{"formula": "LiSc3Rh4", "sg": "R-3m, rhombohedral", "case": "(01-18)-oriented surface", "xc": "DFT (r2SCAN)", "vacuum work function [eV]": 3.92}
{"formula": "Ge2Te3", "sg": "P-31m", "case": "(10-12) surface", "xc": "DFT (r2SCAN)", "vacuum work function [eV]": 4.83}
{"formula": "Bi2Ga2Se5", "sg": "P-3m1", "case": "(0001) surface", "xc": "r2SCAN+rVV10", "vacuum work function [eV]": 4.82}
{"formula": "Y3IrO6", "sg": "R-3", "case": "(0001) surface", "xc": "DFT (r2SCAN)", "vacuum work function [eV]": 4.71}
{"formula": "Hf3Al4C6", "sg": "R-3m, rhombohedral", "case": "(0001)-oriented surface", "xc": "DFT (r2SCAN)", "vacuum work function [eV]": 4.15}
{"formula": "Sc5SbS4", "sg": "Immm, orthorhombic", "case": "(010)-oriented surface", "xc": "DFT (r2SCAN)", "vacuum work function [eV]": 2.91}
{"formula": "TaW", "sg": "Pm-3m, cubic", "case": "(110)-oriented surface", "xc": "DFT (r2SCAN)", "vacuum work function [eV]": 4.85}
{"formula": "Pd3AgBi", "sg": "P21/m, monoclinic", "case": "(11-3)-oriented surface", "xc": "DFT (PBEsol)", "vacuum work function [eV]": 4.66}
{"formula": "CrTi3Te6", "sg": "R-3", "case": "(11-20) surface", "xc": "DFT (r2SCAN)", "vacuum work function [eV]": 5.03}
{"formula": "Mg2ZrIn3", "sg": "Cmmm, orthorhombic", "case": "(131)-oriented surface", "xc": "DFT (r2SCAN)", "vacuum work function [eV]": 4.07}
{"formula": "Ti3MnB4", "sg": "Pmmm, orthorhombic", "case": "(112)-oriented surface", "xc": "DFT (r2SCAN)", "vacuum work function [eV]": 3.86}
{"formula": "kappa-phase Zr9Mo4Co", "case": "(10-12)-oriented surface, spin polarization neglected", "xc": "DFT (r2SCAN)", "vacuum work function [eV]": 3.67}
{"formula": "CoNiSi", "sg": "Pnma", "case": "(013) surface", "xc": "DFT (r2SCAN)", "vacuum work function [eV]": 5.01}
{"formula": "Cd2Sb2O7", "sg": "Fd-3m", "case": "(211) surface", "xc": "DFT (r2SCAN)", "vacuum work function [eV]": 6.96}
{"formula": "W3Mo4", "sg": "I4/mmm", "case": "(114) surface", "xc": "DFT (r2SCAN)", "vacuum work function [eV]": 4.10}
{"formula": "BiInO2", "sg": "P63/mmc, hexagonal", "case": "(10-11)-oriented surface", "xc": "DFT (r2SCAN)", "vacuum work function [eV]": 4.51}